uncovered (111) face of rhodium, surface Rh atom (bonded to 9 Rh, and to N of the adsorbate; 0.1 Å above the adsorbate-free surface's top heavy atom; one of 2 alike) beside intact adsorbed N2H4, adsorption density 1.01 nm⁻² / RPBE ΔSCF on r2SCAN+rVV10 geometries / core-level Rh 3d5/2 binding energy (from the Fermi level, calibrated to one measured line) 307.13 eV / core-level Rh 3d5/2 binding-energy shift (relative to the substrate's own line) -0.09 eV